[DFT-r2SCAN] L10 NiFe, [001], [100] shear strain component = +1.2%: mean distance to the closest neighbouring atom = 2.495 Å, smallest first-neighbour distance of iron = 2.495 Å, longest center-to-vertex distance in the Fe coordination polyhedron = 2.516 Å
[DFT-r2SCAN] Au2Zn3 [R-3m], at the lattice parameters of Pd2Zn3: mean distance to the closest neighbouring atom = 2.579 Å, ⟨d⟩ from the Au site to its 14 NNs = 2.810 Å
[DFT-r2SCAN] CaMgGa3 [I-4m2], at the lattice parameters of CaZnGa3: mean distance to the closest neighbouring atom = 2.624 Å, ⟨d⟩ from the Mg site to its 4 NNs = 2.597 Å
[DFT-r2SCAN] MgHg3Se4 [P-43m], at the lattice parameters of MgHg3S4: mean distance to the closest neighbouring atom = 2.496 Å, ⟨d⟩ from the Se site to its 4 NNs = 2.540 Å
[DFT-r2SCAN] Na2AlGaS4 [I-42m], on the lattice of Na2AlGaSe4: mean distance to the closest neighbouring atom = 2.530 Å, ⟨d⟩ from the S site to its 2 NNs = 2.321 Å
[DFT-HSE06] Ba2LaNbO6 [I4/m], +1.6% axial strain along [100] at fixed cross-section: mean distance to the closest neighbouring atom = 2.191 Å, smallest first-neighbour distance of lanthanum = 2.368 Å, longest center-to-vertex distance in the La coordination polyhedron = 2.409 Å
[DFT-r2SCAN] CaBiS3 [C2/m], on the lattice of CaBiSe3: mean distance to the closest neighbouring atom = 2.550 Å, mean first-shell distance at the S site = 2.848 Å
[DFT-r2SCAN] Sr2AgAl [Fm-3m], at the lattice parameters of Sr2AgZn: mean distance to the closest neighbouring atom = 3.370 Å, ⟨d⟩ from the Al site to its 8 NNs = 3.370 Å
[DFT-r2SCAN] TaNi2Al [Fm-3m], at the lattice parameters of HfNi2Al: mean distance to the closest neighbouring atom = 2.616 Å, ⟨d⟩ from the Ta site to its 8 NNs = 2.616 Å
[DFT-r2SCAN] ZrTiHf2O8 [Immm], at the lattice parameters of ZrTiGe2O8: mean distance to the closest neighbouring atom = 1.930 Å, ⟨d⟩ from the Hf site to its 6 NNs = 1.991 Å
[DFT-HSE06] Hf3TiRh4P4 [P-43m], at the lattice parameters of Hf3TiRh4As4: mean distance to the closest neighbouring atom = 2.568 Å, ⟨d⟩ from the P site to its 4 NNs = 2.591 Å
[DFT-r2SCAN] MoCu2 [Cmcm], at the lattice parameters of TiCu2: mean distance to the closest neighbouring atom = 2.580 Å, ⟨d⟩ from the Mo site to its 12 NNs = 2.652 Å
[DFT-r2SCAN] SrPt2Al9 [P6/mmm], at the lattice parameters of SrCo2Al9: mean distance to the closest neighbouring atom = 2.538 Å, ⟨d⟩ from the Pt site to its 9 NNs = 2.505 Å
[DFT-r2SCAN] PtNiGe2Si2 [R-3m], +2.4% axial strain along [0001] at fixed cross-section: mean distance to the closest neighbouring atom = 2.467 Å, smallest first-neighbour distance of silicon = 2.446 Å, longest center-to-vertex distance in the Si coordination polyhedron = 2.522 Å
[DFT-r2SCAN] theta-TaN, +1.5% (10-10) biaxial strain, out-of-plane dimension fixed: mean distance to the closest neighbouring atom = 2.240 Å, smallest first-neighbour distance of tantalum = 2.240 Å, longest center-to-vertex distance in the Ta coordination polyhedron = 2.254 Å
[DFT-r2SCAN] ScSbO3 [R3m], at the lattice parameters of InSbO3: mean distance to the closest neighbouring atom = 2.020 Å, ⟨d⟩ from the Sc site to its 6 NNs = 2.193 Å
[DFT-r2SCAN] GaPS2TeSe [P1], at the lattice parameters of AlPS2TeSe: mean distance to the closest neighbouring atom = 2.196 Å, ⟨d⟩ from the Ga site to its 4 NNs = 2.420 Å
[DFT-r2SCAN] CrSn4 [Im-3m], at the lattice parameters of CrAl4: mean distance to the closest neighbouring atom = 2.452 Å, ⟨d⟩ from the Sn site to its 2 NNs = 2.452 Å
[DFT-r2SCAN] Ag6In [C2/m], on the lattice of Ag6Al: mean distance to the closest neighbouring atom = 2.829 Å, ⟨d⟩ from the In site to its 12 NNs = 2.893 Å
[DFT-r2SCAN] SiSn [Fmmm], +1.6% biaxial strain in the (010) plane, other dimensions held: mean distance to the closest neighbouring atom = 2.551 Å, smallest first-neighbour distance of silicon = 2.453 Å, longest center-to-vertex distance in the Si coordination polyhedron = 2.648 Å
[DFT-r2SCAN] ZnZr2Sn [I4/mmm], at the lattice parameters of MgZr2Sn: mean distance to the closest neighbouring atom = 3.085 Å, ⟨d⟩ from the Zn site to its 12 NNs = 3.131 Å
[DFT-r2SCAN] half-Heusler ZrNiGe, +3% (001) biaxial strain, out-of-plane dimension fixed: mean distance to the closest neighbouring atom = 2.587 Å, smallest first-neighbour distance of nickel = 2.587 Å, longest center-to-vertex distance in the Ni coordination polyhedron = 2.587 Å
[DFT-r2SCAN] TiPdCu2 [Pmmn], on the lattice of TiPdAu2: mean distance to the closest neighbouring atom = 2.713 Å, ⟨d⟩ from the Cu site to its 12 NNs = 2.843 Å
[DFT-r2SCAN] In2Ga3AsBi4 [Imm2], at the lattice parameters of In2Ga3AsSb4: mean distance to the closest neighbouring atom = 2.650 Å, ⟨d⟩ from the Bi site to its 4 NNs = 2.726 Å
[DFT-r2SCAN] NiW3B4 [Cm], [100], [010] shear strain component = +5.4%: mean distance to the closest neighbouring atom = 2.010 Å, smallest first-neighbour distance of tungsten = 2.226 Å, longest center-to-vertex distance in the W coordination polyhedron = 2.444 Å
[DFT-r2SCAN] CdHg2ZnTeS3 [Amm2], [010], [001] shear strain component = +4.5%: mean distance to the closest neighbouring atom = 2.485 Å, smallest first-neighbour distance of sulfur = 2.326 Å, longest center-to-vertex distance in the S coordination polyhedron = 2.613 Å
[DFT-r2SCAN] AlTe [Fm-3m], +1.5% axial strain along [001] at fixed cross-section: mean distance to the closest neighbouring atom = 2.920 Å, smallest first-neighbour distance of aluminum = 2.920 Å, longest center-to-vertex distance in the Al coordination polyhedron = 2.964 Å
[DFT-PBEsol] CsAuSe3 [C2/c], +3.6% shear strain between [001] and [010]: mean distance to the closest neighbouring atom = 2.637 Å, smallest first-neighbour distance of cesium = 3.496 Å, longest center-to-vertex distance in the Cs coordination polyhedron = 3.852 Å
[DFT-r2SCAN] Zn3S2Te [P3m1], -1.5% biaxial strain in the (0001) plane, other dimensions held: mean distance to the closest neighbouring atom = 2.360 Å, smallest first-neighbour distance of zinc = 2.298 Å, longest center-to-vertex distance in the Zn coordination polyhedron = 2.616 Å
[DFT-r2SCAN] Cd2Pb2BiAs3 [C2], on the lattice of Cd2Sn2BiAs3: mean distance to the closest neighbouring atom = 2.660 Å, ⟨d⟩ from the Pb site to its 4 NNs = 2.765 Å
[DFT-r2SCAN] MgZnSe2 [R3m], +3% (0001) biaxial strain, out-of-plane dimension fixed: mean distance to the closest neighbouring atom = 2.524 Å, smallest first-neighbour distance of magnesium = 2.584 Å, longest center-to-vertex distance in the Mg coordination polyhedron = 2.610 Å
[DFT-r2SCAN] BaCu2 [Fd-3m], on the lattice of BaPd2: mean distance to the closest neighbouring atom = 2.996 Å, ⟨d⟩ from the Cu site to its 6 NNs = 2.833 Å